First-principles data

subsurface interstitial C under the Si-terminated ZrSi2(021) surface, axes c < a < b, 1.6 C atoms/nm², most stable site up to 2.58 Å deep by rev-vdW-DF2 (remark: a host atom moved far off its site) => height of C above the clean surface's top atoms -0.57 Å, distance from C to the nearest Si 1.86 Å, Bader charge of C -2.23 e